| Crystal | System | Method | Remark | ¹¹⁵In NMR quadrupolar coupling parameter C_Q [MHz] |
|---|---|---|---|---|
| a-InGaZnO4 at a low density of 5.53 g/cm³ | In atom (bonded to 6 O; to 5 O without the defect; 2.63 Å from the defect) at interstitial H (charge +1; as a hydroxyl; nearest metals In at 2.6 Å, Zn at 2.7 Å, In at 2.8 Å, Ga at 3.0 Å and In at 3.1 Å) | LAK on r2SCAN geometries | such values missed their lab check, which had only other elements; a learned potential made the glass | -278 |